First-principles data

Formula; Space group; Case; Functional; Remark; Result; expt.
rock-salt hafnium nitride; -; -; SCAN; -; "elastic constant C44 125.4 GPa; Poisson's ratio (Hill average) 0.258; longitudinal speed of sound in a polycrystal 6.058 km/s; transverse speed of sound in a polycrystal 3.459 km/s; elastic Debye temperature 509.0 K"; C44 = 150 GPa (rock salt), Poisson's ratio = 0.25 (cubic), Debye temperature = 291 K (NaCl type, 298 K, diffraction, X-ray Debye-Waller factors)
SnGeSi2O8; P2/m; -0.75% biaxial strain in the (001) plane; SevenNet-l3i5 (machine-learned potential); -; "energy relative to the unstrained cell 1.280 meV/atom; mean in-plane stress, positive in tension -2.895 GPa"; -
Mo2Zr3HfN6; P-3m1, trigonal; +0.5% (11-20) biaxial strain; PBE; -; density of states within about 0.4 eV of the Fermi level 0.415 states/eV per atom; -
Ta3Sb2; R-3m, rhombohedral; -; PBE; -; volume 21.5 Å³/atom; -
Mn5O8; C2/m, monoclinic; -; RPBE; doubtful: it includes the strain energy of another functional's geometry; formation energy -1.56 eV/atom; -
rock-salt YS; Fm-3m; -; PBEsol; -; "density 4.939 g/cm³; mean distance to the nearest neighbour 2.730 Å; lattice constant a 5.459 Å; mean distance from the S site to its 6 nearest neighbours 2.730 Å"; density = 4.95 g/cm³, a = 5.496 Å (cubic)
V2Ti2Ta3C7; R-3m, rhombohedral; -1.5% (11-20) biaxial strain; PBEsol; -; "density of states within about 0.4 eV of the Fermi level 0.349 states/eV per atom; energy relative to the unstrained cell 9.545 meV/atom; mean in-plane stress, positive in tension -10.42 GPa"; -
Sc2Ge2Te5; P-3m1, trigonal; -; GLLB-SC; -; electron effective mass 0.49 m_e; -